Simulation summary

| Formula | Space group | Theory | Result | measured |
|---|---|---|---|---|
| MgBeSn2P4 | I-4, #82 | the study of doping limits (r2SCAN, against HSE06's band edges) | upper limit of the Fermi level under n-type doping, measured down from the CBM 0.22 eV; p-type Fermi level limit above E_v 0.59 eV; larger of the n-type and p-type doping limits 0.59 eV | - |
| WO2 | R3m | r2SCAN+D4 | computed direct band gap 1.77 eV | - |
| CsCuWTe4 | I-4 | r2SCAN+rVV10 | total magnetic moment per atom 0.00 μB/atom | - |
| KPbBiTeO6 | R-3, #148 | hybrid DFT (HSE06) | computed VBM–CBM gap 3.97 eV | - |
| Mg5Ag | P-6m2 | DFT (r2SCAN) | shear modulus G 33 GPa; elastic modulus 79 GPa | - |
| Zn(NH2)F | P212121, #19 | r2SCAN+rVV10 | total magnetic moment per atom 0.00 μB/atom | - |
| BiCuCl4 | P4122, #91 | DFT (r2SCAN) | theoretical density 4.25 g/cc; energy relative to competing phases 17 meV atom⁻¹; cohesive energy of the solid 2.83 eV atom⁻¹ | - |
| Ca2PdC6 | R-3m, #166 | DFT (r2SCAN) | bulk modulus B_0 109 GPa | - |
| WSeS (tungsten sulfide selenide) | R3m, #160 | vdW-DF3-opt2 | E_exfol 24.8 meV/Å² | - |
| TlI-type silver monochloride | - | rev-vdW-DF2 | computed VBM–CBM gap 0.40 eV | AgCl (rock-salt, Fm-3m): band gap 3.2 eV (300 K, indirect) |
| Ba6Ca6Mg(CO3)13 | R3, #146 | DFT (r2SCAN) | ΔH_f -2.43 eV atom⁻¹ | - |
| SrPd3Be2 | P6/mmm | DFT (r2SCAN) | shear modulus G 57 GPa; elastic modulus 147 GPa | - |